{"compound": "bare Ge(100), with buckled dimers (p(2×2))", "system": "Si atom (in C4H12NSi; bonded to 2 H and N, and to Ge of the surface) of the adsorbed product of the step SiH2(NEt2)2 → SiH2(NEt2)* + NEt2*, coverage 0.78 per nm²", "method": "PBEsol ΔSCF on r²SCAN+rVV10 geometries", "remark": "its lab check passed, but had no case like this; the product may have lower forms", "Si 2p3/2 core ionization energy (relative to the vacuum level of the surface with no adsorbate, calibrated using one experimental peak) [eV]": 104.92}
{"compound": "hydroxyl-terminated α-Al₂O₃(0001), 15.3 bridging OH per nm²", "system": "reaction O-H* + Cu(acac)2 → O-Cu(acac)* + Hacac (first ligand exchange), surface supercell of 1.37 nm²", "method": "r²SCAN+rVV10", "zero-point energy correction to the adsorption energy before reaction [eV]": 0.00, "ZPE(separated products) − ZPE(separated reactants) [eV]": -0.01}